rev-vdW-DF2//r²SCAN+rVV10 gives the reaction Ti(NMe2)3* → Ti(NMe2)2* + NMe2* (further dissociation; following Ti(NMe2)4 → Ti(NMe2)3* + NMe2*; the grafted Ti is bonded to three O of the surface) on adsorbate-free anatase TiO$_2$(101) (simulation box cross-sectional area: 1.16 nm2) (remark: not checked against measurements) a total-energy change on reaction of 1.06 eV and a reaction energy (to the product, at the best site found) of 0.07 eV.
rev-vdW-DF2//r²SCAN+rVV10 gives the reaction Br* + H* → HBr (ligand's removal by adsorbed hydrogen; following HBr → Br* + H*) on bare Al(111) surface (slab model with a 1.10 nm² lateral cell) (remark: not checked against measurements) a reaction energy including product desorption of 1.24 eV, a reaction energy to the adsorbed products, before desorption of 1.01 eV and a desorption energy of the gaseous product of 0.23 eV.
r²SCAN+rVV10//rev-vdW-DF2 gives CHCHCC* → C$_2$H$_2$* + C2* on the Si/Ti-terminated C54-TiSi$_2$(131) surface, indexed with a < b < c (remark: not checked against measurements) a ΔE$_{rxn}$ (species adsorbed separately) of -0.08 eV.
r²SCAN+rVV10//rev-vdW-DF2 predicts that the reaction Al(N(CH3)2)2(iPr-amd)* → Al(N(CH3)2)(iPr-amd)* + N(CH3)2* on Al/Cu-terminated η2-CuAl(001) (axes b < c < a) (iPr-amd: N,N'-diisopropylacetamidinate) (remark: this method puts whole depositions too far uphill) has a ΔE$_{rxn}$ (species adsorbed separately) of 0.01 eV.
rev-vdW-DF2//r²SCAN+rVV10 gives the etch step (*Ge)(*GeH)2Ge• + ClF3(g) → (*Ge)(*GeH)2GeF + ClF2(g) (the dangling bond taking F from ClF3) on (110)-oriented germanium in which every top surface atom carries one H atom (simulation box with 1.36 nm² in-plane area) (remark: not checked against measurements; other bonds change too) an energy change on forming the adsorbed products from the separated reactants of -4.56 eV.
RPBE//r²SCAN+rVV10 gives the reaction Cl* + H* → HCl (ligand's removal by adsorbed hydrogen; following HCl → Cl* + H*) on bare Ta(110) (1.23 nm² cell) (remark: not checked against measurements) a reaction energy including product desorption of 2.87 eV.
r²SCAN+rVV10 gives the reaction C(CH3)3* → H* + CH2C(CH3)2(g) (β-hydride elimination; the group's β H atom goes to a surface Sb atom that is bonded to its site) at two bonded surface atoms (Al-C(CH3)3 and bare Sb) on otherwise bare AlSb(110) (slab model with a 1.61 nm² lateral cell) (remark: not checked against measurements) a reaction energy including product desorption of 1.65 eV, a reaction energy to the adsorbed products, before desorption of 1.30 eV and a desorption energy of the gaseous product of 0.36 eV.
RPBE//rev-vdW-DF2 predicts that the reaction Si3H8* → SiH3SiH2* + SiH3* on Si-terminated tetragonal MoSi2(112) precovered with 2.4 (CH3)3CN per nm² (1.65 nm² cell) (remark: not checked against measurements) has a ΔE$_{rxn}$ (species adsorbed separately) of 0.43 eV.
r²SCAN+rVV10//rev-vdW-DF2 predicts that O$_2$* → 2 O* on Cp-precovered Ir(111) (1.2 Cp/nm²) (slab area 1.61 × 10⁻¹⁴ cm² per cell) (remark: not checked against measurements) has a ΔE$_{rxn}$ (species adsorbed separately) of -2.48 eV.
r²SCAN+rVV10 predicts that the reaction W-O + H2S → W-SH + H-O of one molecule with one W-O bond in amorphous WO$_3$ network (representative scissile bond of 2.02 Å, attacked W center 5-fold coordinated by O, departing O 2-fold by W with a bond angle of 170°) (remark: this method missed its lab check on reaction energies; a learned potential made the glass; other bonds change too; its cells are open ones, with large voids; the search is unsure in glasses with a metal; the attacked bond doesn't fully break) has a Δ$_r$E relative to the infinitely separated molecule and glass, negative if exoergic of -0.51 eV.
r²SCAN+rVV10//rev-vdW-DF2 predicts that the reaction Ru(C6H6)* → Ru(cyclo[CCHCHCHCHCH])* + H* on Al/Ru-terminated RuAl(110) (remark: this method puts whole depositions too far uphill; an adsorbate's ring lies on the surface, and has nearly left its metal; the slab's lower magnetic state isn't used) has a ΔE$_{rxn}$ (species adsorbed separately) of -0.52 eV.
RPBE//r²SCAN+rVV10 predicts that the etch step Br(g) → Br (on its neighbour Si), with the surface's Si-Si parted (the first reaction of Br• near the Si-Si dimer bond of (*Si)2(*SiF)SiF) on Si(100)-(2×1) slab fully F-capped at the dimers, one F per dimer atom (periodic surface cell, 1.18 nm² in area) (remark: not checked against measurements; the path was followed in a higher electronic state; without the halogen atom's spin-orbit coupling) has an energy change from the separated reactants to the product of -0.75 eV.